r2SCAN meta-GGA run on C in Fd-3m, Li on C's site, charge +1, 2 unpaired electrons, Li relaxed off the site (remark: rough, as an atom is too loosely held to be harmonic) finished: Li self-force constant along the softest principal axis = 1.7 eV/Å², on-site force constant of Li along the intermediate principal axis = 19.3 eV/Å², on-site spring constant k_max of lithium in the direction of greatest stiffness = 19.5 eV/Å²
r2SCAN meta-GGA run on zinc-blende BP in F-43m, interstitial Li, charge +1 finished: isotropic on-site force constant of Li = 10.2 eV/Å²
DFT (PBEsol) run on bixbyite indium oxide in Ia-3, interstitial lithium, charge +1 finished: Li self-force constant along the softest principal axis = 3.7 eV/Å², on-site force constant of Li along the intermediate principal axis = 7.6 eV/Å², on-site spring constant k_max of lithium in the direction of greatest stiffness = 9.5 eV/Å²